Calculated properties

O vacancy near the interface of SiO2 on polar Al0.25Ga0.75N surfaces, 5.9 Å into the amorphous SiO2 from interface 1, the metal face, (0001), of Al0.25Ga0.75N against SiO2, total charge 0, reaction: among the atoms of Si-Si + a free H atom, a step that forms Si-H by r2SCAN+rVV10 (remark: one path at one site in one model; the start was held apart, and is no minimum; not checked against measurements) -> reaction energy (final less initial state) -3.07 eV
As dangling bond, one As, one Ga and one In backbond, near the Al2O3/In0.5Ga0.5As(001) interface with As-terminated In0.5Ga0.5As, 1.3 Å into the In0.5Ga0.5As from interface 1, the upper As-terminated (001) face of In0.5Ga0.5As against Al2O3, total charge -1, reaction: As-H + H in a bond of the channel → bare As + H2 by HISS (remark: one path at one site in one model; an end point may not be fully relaxed; may include a change elsewhere in the stack; the path dips below its start; the reactants have a lower arrangement; the products have a lower arrangement; not checked against measurements) -> reaction energy (final less initial state) 0.18 eV
vacant O site near the amorphous HfO2/monolayer MoS2 interface, 3.1 Å into the amorphous HfO2 from interface 1, total charge +2, reaction: among the atoms of H in the O vacancy + H on a nearby anion, a step that breaks O-H and forms Hf-H, O-H and O-H by r2SCAN+rVV10 (remark: one path at one site in one model; not checked against measurements) -> reaction energy (final less initial state) 0.34 eV